First-principles data

Within r²SCAN, SrAlGaGe2 (I-4m2) (remark: doubtful: it relaxed to a cell whose proportions differ from the given one's by over 8%) is found to have an average DOS within approximately ±0.2 eV of the Fermi level of 0.194 states/eV per atom, a Drude ħω_p (rms average over x, y and z) of 3.128 eV, a basal-plane Drude plasma energy ħω_p of 3.084 eV, a bare c-axis plasma frequency ωp,c of 3.213 eV, a direction-averaged ρλ of 41.83 10⁻¹⁶ Ω m² and a basal-plane ρλ of 44.57 10⁻¹⁶ Ω m².
CaCuGaSr (#38) was studied in LDA, where its average DOS within approximately ±0.2 eV of the Fermi level equals 0.780 states/eV per atom and its ⟨vF⟩ equals 3.922 10⁵ m/s.